Within MS-B86bl, Pt2Co5Cu (space group Cmmm) (remark: doubtful: it includes the strain energy of another functional's geometry) is found to have a formation energy of -0.06 eV per atom. ordered AlAs0.75Sb0.25 (space group P-4m2) was studied in PET-OMAD-S (machine-learned potential), where its formation energy equals -0.33 eV per atom. BaN6 (space group P21/m) was studied in PET-OMat-S (machine-learned potential), where its formation energy equals -0.29 eV per atom. Experimentally, it has a formation enthalpy of -22.2 kJ/mol (298 K). Within optB86b-vdW, TaNi7 (space group Fm-3m) (remark: doubtful: it includes the strain energy of another functional's geometry) is found to have a formation energy of -0.13 eV per atom. K2Ga2IBr5 (space group P1) was studied in DFT (r2SCAN), where its formation energy equals -1.31 eV per atom. K3Ag2AuAs2 (space group P1) was studied in PET-OMat-S (machine-learned potential), where its formation energy equals -0.41 eV per atom. Within DFT (r2SCAN), Ag2SnSTe2 (space group P3m1) is found to have a formation energy of -0.14 eV per atom. MgPbHg6Se8 (space group Pm) was studied in DFT (PBEsol), where its formation energy equals -0.31 eV per atom. Within SCAN+rVV10, LiNbIrAl (space group F-43m) is found to have a formation energy of -0.85 eV per atom. TaZn2 (space group Fd-3m) was studied in r2SCAN+rVV10, where its formation energy equals -0.16 eV per atom. CaMg6Lu (space group P-6m2) was studied in MACE-MPA-0 (machine-learned potential), where its formation energy equals -0.04 eV per atom. Within MACE-MPA-0 (machine-learned potential), LaInH6 (space group R-3m) is found to have a formation energy of -0.08 eV per atom. Within DFT (PBEsol), K3BBi2 (space group C2/c) is found to have a formation energy of -0.02 eV per atom. Within LAK, PdTa2O6 (space group Cmmm) (remark: doubtful: it includes the strain energy of another functional's geometry) is found to have a formation energy of -2.48 eV per atom. InB5N3P3 (space group Cm) was studied in hybrid DFT (HSE06) (remark: doubtful: it includes the strain energy of another functional's geometry), where its formation energy equals -0.32 eV per atom. Within SCAN+rVV10, ordered In0.5Ga0.5P (space group R3m) (R3m site ordering, fraction of unlike pairs = 12%) (remark: doubtful: it includes the strain energy of another functional's geometry) is found to have a formation energy of -0.34 eV per atom. Within DFT (PBEsol), Ca3Al3Si2NbO14 (space group P321) is found to have a formation energy of -3.10 eV per atom. TiTaNiAl5 (space group P2) was studied in DFT (PBEsol), where its formation energy equals -0.31 eV per atom. PtPdSn4 (space group P4/mmm) was studied in DFT (r2SCAN), where its formation energy equals -0.39 eV per atom. ordered ZrSe0.5Te0.25S1.25 (space group Cm) was studied in r2SCAN+SOC (remark: doubtful: it includes the strain energy of another functional's geometry), where its formation energy equals -1.66 eV per atom. NpPt2Ge2 (space group I4/mmm) was studied in DFT (r2SCAN) (remark: not the ground state; doubtful: it includes the strain energy of another functional's geometry), where its formation energy equals -0.69 eV per atom. Within DFT (r2SCAN), CdTeMoO6 (space group P21212) (remark: doubtful: it includes the strain energy of another functional's geometry) is found to have a formation energy of -1.64 eV per atom. ordered Mg0.2Cd0.6Zn0.2S0.6Se0.4 (space group P1) (P1 site ordering, fraction of unlike pairs = 45%) was studied in hybrid DFT (HSE06), where its formation energy equals -0.94 eV per atom. Mg2ZrRh4Ge (space group P4/mmm) was studied in SOGGA, where its formation energy equals -0.70 eV per atom.